Computed values

| formula | space group | method | G-modulus [GPa] | Young modulus [GPa] |
|---|---|---|---|---|
| Au1 Hg4 Pt3 Sc4 | P4mm | DFT (r2SCAN) | 47 | 126 |
| Bi4 Sn1 Sr4 | P-43n | r2SCAN+rVV10 | 16 | 42 |
| Y3Ta3OsIr4PtSb6 | Pmm2 | DFT (r2SCAN) | 67 | 175 |
| Al9 F2 N1 O14 | P1 | r2SCAN+rVV10 | 53 | 132 |
| Hf1 Pt3 Sc2 | Cmcm | DFT (r2SCAN) | 40 | 111 |
| Hf2 N4 Nb1 Ti1 | R-3m | DFT (r2SCAN) | 169 | 424 |
| Cu2 Li1 O4 V1 | I-42m | r2SCAN+U | 28 | 77 |
| B8 Hf3 Mg1 | P6/mmm | DFT (r2SCAN) | 180 | 424 |
| Si2 Tc3 Y1 | Cmcm | r2SCAN+rVV10 | 83 | 214 |
| C4 Cr1 V4 | I4/m | DFT (r2SCAN) | 169 | 404 |
| ordered Mg0.8Cd0.2S | I4/m | DFT (r2SCAN) | 52 | 128 |
| VMoC2 | P63/mmc | DFT (r2SCAN) | 191 | 480 |
| Cu1 Fe1 O6 Sm2 | P2_1/c | r2SCAN+U | 82 | 215 |
| Cs2 Ge2 O3 | I2_13 | r2SCAN+rVV10 | 19 | 49 |
| Er2 Hf1 S5 | Pnma | r2SCAN+rVV10 | 54 | 136 |
| Co1 Te8 Zn7 | Pmm2 | r2SCAN+rVV10 | 25 | 64 |